ZnSiN2 in #160 / PBEsol+D3(BJ) / atomic volume 10.3 Å³ per atom
RbAgCu2H4 in #216 / LDA / density of electronic states g(E) within roughly 0.2 eV on either side of the Fermi level 0.086 states/eV per atom
Ag6SnSO8 in #141, biaxially strained by -1% in the (110) plane / HSE06 / calculated minimum vertical band gap 0.507 eV
GaAl2P3 in #9, +2% strain applied along the [100] axis / EV93 / CBM effective mass 0.40 m0
Ag3BiSe4 in #121, biaxially strained by -2.4% in the (001) plane / GGA-PBEsol / atomic volume 27.1 Å³ per atom
Mo4AuGeC2 in P-6m2 / SevenNet-0 (machine-learned potential) / softest optical mode frequency at q = 0 (negative if unstable) 48.16 1/cm
Co2Pd2Ni in #107 / GGA-PBEsol / unit-cell parameter a 2.609 angstrom / lattice parameter c 17.85 angstrom / mass density 10.64 g cm⁻³ / average nearest-neighbor distance 2.496 angstrom
V8CrTa in #12 / GGA-PBEsol / Θ_D (elastic) 336.2 K
NiMoF6 in #148, +2.4% strain applied along the [0001] axis / r²SCAN / maximum local spin moment 1.734 Bohr magnetons / strain energy per atom 1.491 meV/atom / stress along the uniaxial loading direction (positive for tension) 1.667 GPa
Lu3PtAu2 in #123 / r²SCAN / mass density 14.75 g cm⁻³ / average nearest-neighbor distance 2.987 angstrom / unit-cell parameter a 3.457 angstrom / lattice parameter c 10.49 angstrom / average distance from the Lu site to the atoms in its nearest-neighbour shell 3.156 angstrom
Li3NpO4 in #69 / SevenNet-l3i5 (machine-learned potential) / E_f -2.47 eV per atom
trirutile-type MgBi2O6 / GGA-PBEsol / atomic volume 12.8 Å³ per atom